MACE-MPA-0 (machine-learned potential) gives MgTiO3 (space group C2/m) a polycrystalline shear modulus in the Voigt-Reuss-Hill approximation of 63.51 GPa, a Young's modulus E in the Hill approximation of 166.8 GPa and a highest phonon frequency at q = 0 for the cell used in the calculation of 829.6 cm-1.